wurtzite GaN [P63mc], Mn on Ga's site next to Sc on Ga's site, charge 0, spin 2, about Cs symmetry, nucleus: Ga with 4 N at 1.93 to 1.96 Å, 3.22 Å from the atom with the most spin, mean of 2 alike | HSE (remark: the isotropic part lacks core polarization) | ⁶⁹Ga isotropic hyperfine coupling: 18.4 MHz | anisotropic part (A∥ − a_iso)/2 of the ⁶⁹Ga hyperfine interaction: 1.39 MHz